Simulation summary

rev-vdW-DF2 gives a bilayer of GaSe-type GaInS2 (S-In-Ga-S from the bottom) on SnSe2 in AbC CaaC stacking (sites lettered from the bottom, anions in capitals, strained to a common lattice) (remark: not checked against measurements; sensitive to the choice of valence shells) an energy relative to AbC AbbA stacking of 78.64 meV per unit cell and an interlayer spacing between the facing atomic planes of 3.703 Å.
LDA predicts that a bilayer of GaSe-type Ga2SeTe (Se-Ga-Ga-Te from the bottom) on SnSe2 in AbC BccB stacking (sites lettered from the bottom, anions in capitals, strained to a common lattice) (remark: not checked against measurements; rough, as the gap is nearly or fully closed) has an energy relative to AbC AbbA stacking of 13.97 meV per unit cell, an interlayer spacing between the facing atomic planes of 2.964 Å, an electrostatic potential step (vacuum above minus below) of 573.3 mV, an interlayer shear mode of rigid layers of 14.7 cm-1 and an interlayer breathing mode of rigid layers of 27.2 cm-1.
r²SCAN+rVV10 predicts that a bilayer of GaSe-type Ga2SSe (S-Ga-Ga-Se from the bottom) on HfS2 with its upper layer shifted 7/12 of the cell's long diagonal from AbC CaaC stacking (sites lettered from the bottom, anions in capitals, strained to a common lattice, AbC AbbA is at 1/3) (remark: not checked against measurements) has an energy relative to AbC AbbA stacking of 15.80 meV per unit cell, an interlayer spacing between the facing atomic planes of 3.209 Å and an electrostatic potential step (vacuum above minus below) of 228.8 mV.